Crystal & Space group & lab value & Theory & Result \\
\hline
Magnéli phase Ti$_4$O$_7$ & - & - & HSE06 & net magnetic moment 0.00 μB/atom \\
Ga$_4$AuRh$_5$ & #123 & - & r²SCAN & energy to give off solid Ga 1.48 eV per Ga atom \\
chalcopyrite CuAlS2 & I-42d & band gap = 3.49 eV (chalcopyrite, 300 K, direct, electroreflectance) & HSE06 & calculated least direct gap 3.14 eV \\
Ruddlesden-Popper Ba2SnO4 & I4/mmm & - & AFQMC on cohesion (against r2SCAN) & correction by AFQMC to the cohesive energy -0.05 eV per atom \\